First-principles data

When trigonal S1 Se1 Zn2 [#156] (uniaxially strained by -0.5% along [0001]) is calculated with PBEsol, the harmonic mean of the directional hole effective masses is 0.341 m_e, the E<sub>strain</sub> is 0.201 meV atom⁻¹ and the axial stress under uniaxial loading (tensile positive) is -0.536 GPa.
When orthorhombic Ba1 Hf1 O6 Sr1 Ti1 [#47] (+1% biaxial strain parallel to (100)) is calculated with r2SCAN (remark: doubtful), the harmonic mean of the directional hole effective masses is 1.342 m_e.
We ran rVV10 on a sheet of Hf1 Se4 Zr1 (uniaxially strained by +3% along a shortest lattice vector) and found that its harmonic mean of the directional hole effective masses is 0.157 m_e.
We ran GLLB-SC on α-MgH<sub>2</sub> [#136] (remark: doubtful) and found that its harmonic mean of the directional hole effective masses is 1.526 m_e.
We ran PBE on tetragonal K1 O6 Sc1 Zr2 [#123] (remark: doubtful) and found that its harmonic mean of the directional hole effective masses is 1.294 m_e.
We ran AM05 on Ca2PbSnO6 [I4/m] (at 6 GPa) (remark: doubtful) and found that its harmonic mean of the directional hole effective masses is 1.515 m_e.
We ran r2SCAN on orthorhombic Cd2 Mg1 O4 Zn1 [#47] (remark: doubtful) and found that its harmonic mean of the directional hole effective masses is 0.681 m_e.
When rhombohedral Ca3 O6 W1 [#148] is calculated with WC (remark: doubtful), the harmonic mean of the directional hole effective masses is 3.876 m_e.
When cubic perovskite YAlO<sub>3</sub> (pressurized to 2.5 GPa) is calculated with LDA (VWN), the harmonic mean of the directional hole effective masses is 0.731 m_e.
When WMoS2Se2 [P-3m1] (-1% uniaxial strain along [1-100]) is calculated with r2SCAN+D3(BJ), the harmonic mean of the directional hole effective masses is 1.156 m_e, the E<sub>strain</sub> is 1.325 meV atom⁻¹ and the axial stress under uniaxial loading (tensile positive) is -2.121 GPa.
When tetragonal As1 Ga6 P5 [#115] (uniaxially strained by -1% along [100]) is calculated with PBEsol, the harmonic mean of the directional hole effective masses is 0.194 m_e, the E<sub>strain</sub> is 0.945 meV atom⁻¹ and the axial stress under uniaxial loading (tensile positive) is -1.363 GPa.
When triclinic Al1 Ga2 O6 Sc1 [#1] (+0.5% biaxial strain parallel to (100)) is calculated with r2SCAN, the harmonic mean of the directional hole effective masses is 3.397 m_e, the E<sub>strain</sub> is 0.379 meV atom⁻¹ and the average of the two in-plane principal stresses (tension taken as positive) is 1.114 GPa.
We ran PBEsol on cubic Ge1 O4 Si1 [#216] (remark: doubtful) and found that its harmonic mean of the directional hole effective masses is 1.695 m_e.
When trigonal Al1 Cu2 Ga1 O4 [#164] is calculated with PBEsol+D3 (remark: doubtful), the harmonic mean of the directional hole effective masses is 4.463 m_e.
When monoclinic Br1 Cl1 Pt1 [#9] is calculated with rev-vdW-DF2 (remark: doubtful), the harmonic mean of the directional hole effective masses is 1.721 m_e.
When tetragonal K3 Nb2 O9 Ta1 [#99] (under +4.5% shear between [110] and [001]) is calculated with PBEsol (remark: doubtful: the cells may differ in a second way, such as a distortion that only some of them made, so their differences needn't come from the stated change), the harmonic mean of the directional hole effective masses is 1.652 m_e and the E<sub>strain</sub> is 5.966 meV atom⁻¹.
When orthorhombic Nb1 O6 Pb2 Sc1 [#38] is calculated with vdW-DF (remark: doubtful), the harmonic mean of the directional hole effective masses is 0.706 m_e.
When rhombohedral Mg3 O5 Zn2 [#166] is calculated with vdW-DF-cx, the harmonic mean of the directional hole effective masses is 1.114 m_e.
When trigonal Ge1 P2 Si1 [#156] (pressurized to 1 GPa) is calculated with rVV10, the harmonic mean of the directional hole effective masses is 0.407 m_e.
We ran PBE on rhombohedral Li2 Nb1 O6 V1 [#148] and found that its harmonic mean of the directional hole effective masses is 2.016 m_e.
We ran optB88-vdW on rhombohedral Pb5 S1 Se2 Te2 [#160] (+2.4% (0001) biaxial strain, out-of-plane dimension fixed) and found that its harmonic mean of the directional hole effective masses is 0.163 m_e, its E<sub>strain</sub> is 11.89 meV atom⁻¹ and its average of the two in-plane principal stresses (tension taken as positive) is 2.366 GPa.
When 8H-ZnS [P63mc] is calculated with PBEsol, the harmonic mean of the directional hole effective masses is 0.388 m_e. Measurements on ZnS (phase not stated) find a hole mass of 0.59 m_e.
When monoclinic La3 O6 Y1 [#6] (-1.5% (001) biaxial strain, out-of-plane dimension fixed) is calculated with SCAN (remark: doubtful), the harmonic mean of the directional hole effective masses is 1.613 m_e.
We ran rev-vdW-DF2 on W2S3Te [Imm2] (+1% uniaxial strain along [100], other dimensions held) (remark: doubtful: the gap is so narrow that the bands may be inverted) and found that its harmonic mean of the directional hole effective masses is 1.957 m_e.